## aqueous ligand substitution [TeO(OH)₅]⁻ + H₂O₂ → [TeO(HO₂)(OH)₄]⁻ + H₂O, ligand, in any protonation state: peroxide
ωB97M-V/C-PCM//B3LYP-D4 with no outer waters results
remark: not checked against measurements, and ωB97M-V/SMD's mean absolute error on binding constants is 8.1 log units
log10 of the equilibrium constant at 25 °C: -0.2

## dissociative electron ionisation of an isolated SiCl₂ molecule into SiCl⁺, atomic chlorine and 2 outgoing electrons
CCSD(T)//ωB97X-D3(BJ) results
remark: not checked against measurements
thermochemical threshold energy at 0 K: 11.71 eV

## Al₃Sc (space group No. 221), Sc_Al
r2SCAN + dilute-defect thermodynamics results
remark: not checked against measurements
effective formation energy at low temperature (stoichiometric crystal): 1.80 eV

## CHCCH(a) → CHC(a) + CH(a) on the copper (111) surface
optB88-vdW//rev-vdW-DF2 results
remark: not checked against measurements
reaction energy (each species adsorbed separately): 1.11 eV

## reduced-density amorphous InGaZnO₄ (ρ = 5.53 g cm⁻³), O atom (bonded to 2 In and 1 Ga; 2.64 Å from the defect) at interstitial H (charge -1; as H on metal; nearest metals Zn at 1.7 Å, In at 1.9 Å, Zn at 2.9 Å, In at 2.9 Å and In at 3.4 Å)
HSE06 on r2SCAN geometries results
remark: such values missed their lab check; a learned potential made the glass; usually not the lowest form at this charge
quadrupole coupling C_Q of ¹⁷O: 5.86 MHz

## zinc blende Al₀.₆₇Sc₀.₃₃N doped with Hf on 6.25% of cation sites, charge-compensated by cation vacancies on 2.08% of cation sites, unstressed, disorder represented by a single Al₂₈Sc₁₆Hf₃N₄₈ quasirandom cell
LDA results
remark: not checked against measurements
energy relative to the wurtzite phase: 146.5 meV per formula unit

## hydroxylated m-ZrO₂ (1̄11) surface, bridging OH density 4.5 nm⁻², following replacement of 1.5 OH nm⁻² by F, reaction OH(surface) + 1/2 F2(g) → F(surface) + 1/2 O2(g) + 1/2 H2(g), 1.33 nm² surface cell
r2SCAN+rVV10 results
remark: not checked against measurements
mean reaction energy (from zero up to this coverage): -0.89 eV

## native cobalt oxide, modelled as wurtzite CoO(0001) with 5.7 bridging OH/nm², reaction HfCp(OMe)3 → Hf(C5H5)(OMe)2* + OMe* (HfCp(OMe)3 = (cyclopentadienyl)trimethoxohafnium), 1.40 nm² supercell
r2SCAN+rVV10 results
remark: not checked against measurements; other bonds change too
reaction energy (from the separated reactants to the adsorbed products, with the surface annealed): -2.26 eV

## gaseous GeH2(iPr), name: dihydrido(isopropyl)germanium
ωB97X-D3(BJ) results
zero-point energy: 2.946 eV

## amorphous SiO₂ surface carrying 4.1 × 10¹⁴ OH/cm², band of the skeletal bend at CH bonded to two C (the 2nd highest in wavenumber of 3 such; one mode per cell) at the reacting site after the step O-H* + SiPh(OMe)3 → O-SiPh(OMe)2* + MeOH, cell area 1.5 nm²
PBEsol results
remark: such values missed their lab check in r2SCAN+rVV10; one small patch, and a learned potential made the glass; the product may have lower forms
harmonic wavenumber: 607 cm-1

## otherwise H-covered Ge(001)-2×1, with its top layer of Si, band of the bend of H bonded to two Si (the lower in wavenumber of 2 such; one mode per cell) at the reacting site after the step Cl* + H* → HCl(g) (with both atoms from the first of two neighbouring top atoms that aren't dimerised (SiH-Cl and SiH-H); each site atom also has an outer H), cell area 2.6 nm²
r2SCAN+rVV10 results
remark: not checked against measurements; this method's intensities are noisy on Si and Ge, and weak ones by twofold or more; the product may have lower forms
infrared intensity (per cell, field normal to the surface): 0.0 km/mol

## reaction of TiF₄ with H₂O₂ to form Ti(OOH)F₃ and HF in the gas phase
ωB97X-D3(BJ) results
reaction entropy at 298 K and 1 bar: -4.4 J/(mol K)
zero-point contribution to the reaction enthalpy: -4.7 kJ/mol

## Al₃Zr₄ (space group No. 191), V_Zr-V_Al divacancy
PBEsol + transition-state theory with r2SCAN vibrations results
remark: the same calculation in r2SCAN missed its lab check on diffusion in compounds
log10 of the defect's own diffusion coefficient in cm²/s at 300 °C (in the basal plane): -14.3

## aqueous cleavage of the Si-Si bond of SiH-Si under the dimer of a nine-atom cage cut from Si(100) and capped with H (a cluster model of silicon) by F⁻, 1 M etchant, +3 explicit H2O, direct reaction, no adduct formed
LC-ωPBE-D3(BJ)/SMD//B3LYP-D4 results
remark: this method missed its lab check
Gibbs energy of the reactant complex relative to the separated reactants (25 °C): 31.6 kJ/mol
Gibbs energy of the first transition state relative to the separated reactants (Si-F forms and Si-Si breaks, 25 °C): 126.6 kJ/mol
Gibbs energy of the intermediate relative to the separated reactants (with the bond broken and a new group on the center, 25 °C): 108.7 kJ/mol
Gibbs energy of the second transition state relative to the separated reactants (H transfer, 25 °C): 138.9 kJ/mol
Gibbs energy of the product complex relative to the separated reactants (25 °C): 4.8 kJ/mol

## dissociation of adsorbed SiHF into adsorbed SiH and an adsorbed F atom on Si-terminated IrSi(011) (axes b < a < c)
rev-vdW-DF2 results
F-Si distance in the transition state (breaking bond): 2.39 Å
magnitude of the transition state's imaginary frequency (rigid slab): 28 cm-1
net Bader charge on the adsorbate in the transition state: 0.32 e
zero-point correction to the forward barrier: -0.03 eV

## a-Ga₂O₃, O atom (neighbours Ga at 1.83 Å (which has 4 O), Ga at 1.91 Å (5 O), Ga at 1.93 Å (6 O)), quenched structure 2, no defects
LAK ΔSCF on r2SCAN geometries results
remark: not checked against measurements; a learned potential made the glass
core-level O 1s binding-energy shift (relative to its element's mean in the defect-free film): 0.06 eV

## gas-phase dissociative ionization e⁻ + CoMe(CO)4 → Co(CO)4 + CH3⁺ + 2 e⁻
r2SCAN-D4//ωB97X-D3(BJ) results
remark: not checked against measurements; the double hybrid and the other functionals disagree
thermochemical threshold energy at 0 K: 11.81 eV

## a-BN with sp² hybridization, one Kr atom, site of lowest insertion energy in one supercell, nearest atom of the unperturbed glass 3.13 Å from its center, tightest contact Kr–B 3.16 Å
rev-vdW-DF2 on r2SCAN+rVV10 geometries results
remark: not checked against measurements; the glass is a bond-switching model
solution energy (from the free gas, negative if bound): -0.24 eV

## bare Ru(0001) surface, reaction [C5H6O2]H* + Hf(NMe2)4 → [C5H6O2]Hf(NMe2)3* + HNMe2 (Hf(NMe2)4 = tetrakis(dimethylamido)hafnium) at a full inhibitor layer of acetylacetone (enol) (bound by Hacac → C5H7O2* + ½ H2; 2.5 per nm²), less one molecule per cell,, 1.57 nm² supercell
rev-vdW-DF2//r2SCAN+rVV10 results
remark: not checked against measurements
reaction energy (from the separated reactants to the adsorbed products): -1.43 eV

## surface reaction CH₃CH₂C(O)CHCHCCHCH(ads) + O(ads) → CH₃CH₂C(O)CCHCCHCH(ads) + OH(ads) on Mo(110)
rev-vdW-DF2 results
remark: not checked against measurements
reaction energy (each species adsorbed separately): 0.62 eV

## beryllium- and hafnium-codoped wurtzite GaN, with 12.5% and 12.5% of cation sites occupied, respectively, unstressed, disorder represented by a single Ga₃₆Be₆Hf₆N₄₈ quasirandom cell
r2SCAN+rVV10 results
volume per cation site: 22.56 Å³
c/a ratio: 1.597
mean internal parameter u: 0.3818

## gaseous GaO(OH), name: hydroxooxogallium
ωB97X-D3(BJ) results
Hirshfeld charge on the Ga atom: 0.69 e
Hirshfeld charge on the lone O on the central Ga: -0.51 e
Hirshfeld charge on the hydroxo ligand: -0.18 e

## gas-phase reaction SiH2Br2 + HF → SiH2FBr + HBr
ωB97M-V//PBE0-D3(BJ) results
reaction enthalpy at 298 K: -47.2 kJ/mol
Gibbs energy of reaction at 298 K and 1 bar: -49 kJ/mol
Gibbs energy of reaction at 500 K and 1 bar: -51 kJ/mol
Gibbs energy of reaction at 700 K and 1 bar: -52 kJ/mol

## polar orthorhombic HfO₂ (space group No. 29), Hᵢ–Oᵢ center, charge 0, spin 1/2, about C1 symmetry, nucleus: H with 1 O at 0.99 Å and 1 Hf at 2.26 Å, part of the defect, 3.2 Å from the atom with the most spin
HSE06 results
remark: this charge is never the stable one; the electron may be partly the host's own
isotropic ¹H hyperfine coupling a: 4.03 MHz
axial ¹H hyperfine coupling b (A∥ = a + 2b): 2.23 MHz
net spin on the atom (in its Voronoi cell): 0.003 electrons
net s spin on the atom (in its PAW sphere): 0.001 electrons